First-principles data

B1 La1 Pt2 (space group P6₂22) was studied in LDA, where its depth of absorption at 30.4 nm by TDDFT equals 16.1 nm, its depth of absorption at 58.4 nm by TDDFT equals 7.2 nm, its reflectance at 30.4 nm by TDDFT equals 1.6 % and its reflectance at 58.4 nm by TDDFT equals 10.5 %.

Cl6 Li1 P1 (space group R3̄) was studied in LDA, where its depth of absorption at 30.4 nm by TDDFT equals 341.6 nm, its depth of absorption at 58.4 nm by TDDFT equals 10.4 nm, its reflectance at 30.4 nm by TDDFT equals 0.39 %, its reflectance at 58.4 nm by TDDFT equals 10.9 % and its depth of absorption at 30.4 nm over that at 58.4 nm equals 33.0.

Al1 B2 Mo2 Re1 (space group I4̄m2) was studied in LDA, where its depth of absorption at 30.4 nm by TDDFT equals 13.5 nm, its depth of absorption at 58.4 nm by TDDFT equals 7.3 nm, its reflectance at 30.4 nm by TDDFT equals 1.11 % and its reflectance at 58.4 nm by TDDFT equals 32.7 %.

Within r²SCAN, Pt1 W3 (space group Pm3̄n) is found to have a depth of absorption at 30.4 nm by TDDFT of 13.5 nm, a depth of absorption at 58.4 nm by TDDFT of 4.6 nm, a reflectance at 30.4 nm by TDDFT of 0.80 % and a reflectance at 58.4 nm by TDDFT of 32.8 %.